Simulation summary

monoclinic Ba5GeN2 (space group P21/m)
functional: r2SCAN+rVV10
formation energy: -0.63 eV per atom

monoclinic MgSiO3 (space group Cc)
functional: r2SCAN
formation energy: -2.94 eV per atom
measured: MgSiO3 (enstatite, Pbca): formation enthalpy -1545 kJ/mol, or -3.2019 eV/atom (298 K)

ZnRh2SiS6 (space group P42/nmc)
functional: r2SCAN+rVV10
formation energy: -0.65 eV per atom

triclinic GaNbMoO7 (gallium niobium molybdenum oxide) (space group P-1)
functional: r2SCAN+rVV10
formation energy: -2.40 eV per atom

monoclinic GaNbO3 (gallium niobium oxide) (space group P21/m)
functional: r2SCAN
formation energy: -2.21 eV per atom

rhombohedral Ru2O3 (ruthenium oxide) (space group R-3c)
functional: r2SCAN
formation energy: -0.92 eV per atom

LaCu3AlReTc2O12 (space group P-1)
functional: r2SCAN+U
formation energy: -1.94 eV per atom

BaLaTiS4 (space group P4/nmm)
functional: HSE06
formation energy: -2.08 eV per atom

trigonal FeGaN2 (iron gallium nitride) (space group P3m1)
functional: r2SCAN
formation energy: -0.34 eV per atom

AuCAs (space group P-3)
functional: r2SCAN+rVV10
formation energy: 0.09 eV per atom

monoclinic Y2NiSiO6 (space group C2/c)
functional: r2SCAN+U
formation energy: -3.15 eV per atom

LaWO5 (space group P-1)
functional: r2SCAN+rVV10
formation energy: -2.82 eV per atom